First-principles data

When the B–Cd complex (B_Ga–Cd_Ga) in wurtzite GaN (charge state -1, C1 symmetry) is calculated with RPBE at r2SCAN's lattice, the length of the shortest B–N bond at the defect center is 1.575 Å.